Simulation summary

Task: estimate the LDA + Kubo-Greenwood on PBEsol geometries result for randomly placed Si atoms on Ti sites in orthorhombic TiSi (space group Pnma) (3.1 per 100 lattice sites, or 6% of the Ti sites, atoms at rest, averaged over directions) (remark: not checked against measurements; may be somewhat high, as the method gives the perfect crystal a resistivity too; the host has few or slow carriers, so it may be off severalfold).
Answer: ρ_res 138 uOhm cm and ρ_res/c (c = defect concentration) 44 μΩ cm per % of sites

Task: estimate the r2SCAN + Kubo-Greenwood on PBEsol geometries result for randomly placed Si atoms on Ta sites in cubic TaC (space group Fm-3m) (2.9 per 100 lattice sites, or 6% of the Ta sites, atoms at rest, averaged over directions) (remark: not checked against measurements).
Answer: ρ_res 29.0 uOhm cm and ρ_res/c (c = defect concentration) 10 μΩ cm per % of sites

Q: What does r2SCAN + Kubo-Greenwood on PBEsol geometries give for structurally amorphous Mo80P20 (melt-quenched, atoms at rest) (remark: this method missed its lab check on glasses; a learned potential made the glass)?
A: The residual dc resistivity is 131 uOhm cm.

Task: estimate the LDA + Kubo-Greenwood on PBEsol geometries result for randomly placed Si atoms on Hf sites in cubic HfN (space group Fm-3m) (12.0 per 100 lattice sites, or 24% of the Hf sites, atoms at rest, averaged over directions) (remark: not checked against measurements; the lattice partly rebuilt itself on relaxing; not fully relaxed).
Answer: ρ_res 167 uOhm cm and ρ_res/c (c = defect concentration) 14 μΩ cm per % of sites

Task: estimate the PBEsol + Kubo-Greenwood result for randomly placed Sc atoms on Al sites in cubic Al3Sc (space group Pm-3m) (2.9 per 100 lattice sites, or 4% of the Al sites, atoms at rest, averaged over directions) (remark: not checked against measurements).
Answer: ρ_res 40.1 uOhm cm and ρ_res/c (c = defect concentration) 14 μΩ cm per % of sites

Task: estimate the r2SCAN + Kubo-Greenwood on PBEsol geometries result for randomly placed interstitial H atoms in cubic CoSi2 (space group Fm-3m) (5.8 per 100 lattice sites, atoms at rest, averaged over directions) (remark: not checked against measurements; the extrapolation to zero broadening is over 20% unsure).
Answer: ρ_res 7.5 uOhm cm and ρ_res/c (c = defect concentration) 1.3 μΩ cm per % of sites

Task: estimate the r2SCAN + Kubo-Greenwood on PBEsol geometries result for antisite disorder in orthorhombic YAl (space group Cmcm) (long-range order parameter 0.00, where 1 is ordered and 0 random, atoms at rest, averaged over directions) (remark: not checked against measurements; even the perfect host changes shape in PBEsol, so it may not keep this structure; the lattice partly rebuilt itself on relaxing; a cell changed shape, which a film might not allow).
Answer: ρ_res 207 uOhm cm

Task: estimate the LDA + Kubo-Greenwood on PBEsol geometries result for antisite disorder in Al3Lu (space group Pm-3m) (long-range order parameter 0.74, where 1 is ordered and 0 random, atoms at rest, averaged over directions) (remark: not checked against measurements).
Answer: ρ_res 82.6 uOhm cm

Task: estimate the r2SCAN + Kubo-Greenwood on PBEsol geometries result for antisite disorder in cubic PdAl (space group P213) (long-range order parameter 0.75, where 1 is ordered and 0 random, atoms at rest, averaged over directions) (remark: not checked against measurements).
Answer: ρ_res 90.4 uOhm cm

Task: estimate the PBEsol + Kubo-Greenwood result for randomly placed Si atoms on Ta sites in hexagonal TaSi2 (space group P6222) (5.8 per 100 lattice sites, or 17% of the Ta sites, atoms at rest, averaged over directions) (remark: not checked against measurements; many defects may have changed form on relaxing).
Answer: ρ_res 162 uOhm cm and ρ_res/c (c = defect concentration) 28 μΩ cm per % of sites

Task: estimate the PBEsol + Kubo-Greenwood result for randomly placed Ti vacancies in TiAl (space group P4/mmm) (2.9 per 100 lattice sites, or 6% of the Ti sites, atoms at rest, averaged over directions) (remark: not checked against measurements).
Answer: ρ_res 45.5 uOhm cm and ρ_res/c (c = defect concentration) 15 μΩ cm per % of sites

Task: estimate the LDA + Kubo-Greenwood on PBEsol geometries result for amorphous W80C20 (melt-quenched, atoms at rest) (remark: the same calculation in r2SCAN missed its lab check on glasses; a learned potential made the glass).
Answer: residual dc resistivity 139 uOhm cm